Computed values

VMn₂Rh [P4/mmm] / r2SCAN / elastic constant (C11) 266 GPa / elastic constant (C12) 68.8 GPa / elastic constant (C13) 104 GPa / elastic constant (C33) 242 GPa / elastic constant (C44) 109 GPa / elastic constant (C66) 67.0 GPa
C20H22B2N2O14 [P-1] / r2SCAN+rVV10 / elastic constant (C44) 10.8 GPa / elastic constant (C55) 16.3 GPa / elastic constant (C66) 7.2 GPa / elastic constant (C14) -2.0 GPa / elastic constant (C15) 4.5 GPa / elastic constant (C16) -0.3 GPa
NiReF₆ [R3̄] / r2SCAN+U / elastic constant (C15) 1.6 GPa
GaAl₃O₆ [R3̄] / r2SCAN / elastic constant (C15) 0.0 GPa
Li₂ZnGeS₄ [Pc] / r2SCAN / elastic constant (C11) 87.5 GPa / elastic constant (C12) 24.9 GPa / elastic constant (C13) 26.9 GPa / elastic constant (C22) 78.8 GPa / elastic constant (C23) 36.1 GPa / elastic constant (C33) 66.0 GPa
ScNi2Ga [Fm-3m] / r2SCAN / elastic constant (C11) 195 GPa / elastic constant (C12) 123 GPa / elastic constant (C44) 76.5 GPa
chalcopyrite InAlAs₂ [I4̄2d] / r2SCAN+rVV10 / elastic constant (C11) 100 GPa / elastic constant (C12) 52.6 GPa / elastic constant (C13) 52.9 GPa / elastic constant (C33) 100 GPa / elastic constant (C44) 47.7 GPa / elastic constant (C66) 47.7 GPa
Sr₃Ni₂Zn₂P₄ [P3̄m1] / r2SCAN / elastic constant (C11) 156 GPa / elastic constant (C12) 51.4 GPa / elastic constant (C13) 40.0 GPa / elastic constant (C33) 130 GPa / elastic constant (C44) 40.3 GPa / elastic constant (C14) -4.8 GPa
CoNi₂ [P2₁/m] / r2SCAN / elastic constant (C46) 1.3 GPa
La₅Sc₄Au₄ [I4/m] / r2SCAN / elastic constant (C16) 0.5 GPa
HoAsSe [Pnma] / r2SCAN / elastic constant (C11) 147 GPa / elastic constant (C12) 41.9 GPa / elastic constant (C13) 43.0 GPa / elastic constant (C22) 165 GPa / elastic constant (C23) 54.9 GPa / elastic constant (C33) 153 GPa
Mg5NbIr6 [Immm] / r2SCAN / elastic constant (C11) 312 GPa / elastic constant (C12) 128 GPa / elastic constant (C13) 88.7 GPa / elastic constant (C22) 257 GPa / elastic constant (C23) 128 GPa / elastic constant (C33) 312 GPa
TbPtAl [Pnma] / r2SCAN / elastic constant (C11) 169 GPa / elastic constant (C12) 89.3 GPa / elastic constant (C13) 97.5 GPa / elastic constant (C22) 188 GPa / elastic constant (C23) 96.7 GPa / elastic constant (C33) 173 GPa
NbVAl [Imma] / r2SCAN / elastic constant (C11) 210 GPa / elastic constant (C12) 124 GPa / elastic constant (C13) 113 GPa / elastic constant (C22) 268 GPa / elastic constant (C23) 87.8 GPa / elastic constant (C33) 253 GPa
Y₄Ga₂Te [I4̄2d] / r2SCAN / elastic constant (C11) 128 GPa / elastic constant (C12) 33.6 GPa / elastic constant (C13) 23.9 GPa / elastic constant (C33) 126 GPa / elastic constant (C44) 26.5 GPa / elastic constant (C66) 30.1 GPa
Ba2TmCu3O7 [Pmmm] / r2SCAN / elastic constant (C44) 57.0 GPa / elastic constant (C55) 46.9 GPa / elastic constant (C66) 101 GPa
Ti2Se [Pnma] / r2SCAN / elastic constant (C11) 222 GPa / elastic constant (C12) 95.6 GPa / elastic constant (C13) 89.7 GPa / elastic constant (C22) 208 GPa / elastic constant (C23) 99.1 GPa / elastic constant (C33) 229 GPa
SrMg₃Ag [P2₁/m] / r2SCAN (remark: elastically unstable) / elastic constant (C11) 57.4 GPa / elastic constant (C12) 17.8 GPa / elastic constant (C13) 25.9 GPa / elastic constant (C22) 53.0 GPa / elastic constant (C23) 25.1 GPa / elastic constant (C33) 64.7 GPa
Sc₃Pd₂AuIn₃ [P6̄2m] / r2SCAN / elastic constant (C11) 180 GPa / elastic constant (C12) 84.4 GPa / elastic constant (C13) 80.4 GPa / elastic constant (C33) 118 GPa / elastic constant (C44) 49.8 GPa
LaPd6Si4 [P-6m2] / r2SCAN / elastic constant (C11) 236 GPa / elastic constant (C12) 133 GPa / elastic constant (C13) 130 GPa / elastic constant (C33) 228 GPa / elastic constant (C44) 56.1 GPa
KCrZrS₄ [Pm] / r2SCAN / elastic constant (C46) -1.0 GPa
Pd₅Ga₂ [Pnma] / r2SCAN / elastic constant (C11) 233 GPa / elastic constant (C12) 137 GPa / elastic constant (C13) 115 GPa / elastic constant (C22) 247 GPa / elastic constant (C23) 144 GPa / elastic constant (C33) 256 GPa
Sc₂ZnAs [Amm2] / r2SCAN / elastic constant (C44) 53.7 GPa / elastic constant (C55) 50.4 GPa / elastic constant (C66) 98.1 GPa
CoCu [P3m1] / r2SCAN / elastic constant (C11) 316 GPa / elastic constant (C12) 148 GPa / elastic constant (C13) 101 GPa / elastic constant (C33) 339 GPa / elastic constant (C44) 59.5 GPa / elastic constant (C14) -22.8 GPa
FeMoO4F [P4/nmm] / r2SCAN+U / elastic constant (C11) 218 GPa / elastic constant (C12) 68.2 GPa / elastic constant (C13) 54.4 GPa / elastic constant (C33) 139 GPa / elastic constant (C44) 33.9 GPa / elastic constant (C66) 42.1 GPa
SrMg₅Ge₂ [Immm] / r2SCAN / elastic constant (C11) 93.3 GPa / elastic constant (C12) 18.2 GPa / elastic constant (C13) 21.9 GPa / elastic constant (C22) 103 GPa / elastic constant (C23) 23.4 GPa / elastic constant (C33) 88.0 GPa
Mg₂Pd₂Ga₃ [C2/m] / r2SCAN / elastic constant (C11) 136 GPa / elastic constant (C12) 59.2 GPa / elastic constant (C13) 57.4 GPa / elastic constant (C22) 175 GPa / elastic constant (C23) 80.1 GPa / elastic constant (C33) 150 GPa
La6As2P3Se [C2/m] / r2SCAN+rVV10 / elastic constant (C46) -9.5 GPa
Co₃Ni₈ [C2/m] / r2SCAN / elastic constant (C46) -11.5 GPa
Cs2S5O16 [P21] / r2SCAN / elastic constant (C46) 1.3 GPa
C₁₄H₂₆N₂O₁₂Zn [P1̄] / r2SCAN+rVV10 / elastic constant (C24) 0.4 GPa / elastic constant (C25) -5.0 GPa / elastic constant (C26) 4.4 GPa / elastic constant (C34) -21.6 GPa / elastic constant (C35) -9.9 GPa / elastic constant (C36) 7.7 GPa
Ba₂MgSnS₅ [Cmc2₁] / r2SCAN+rVV10 / elastic constant (C44) 19.1 GPa / elastic constant (C55) 23.6 GPa / elastic constant (C66) 26.3 GPa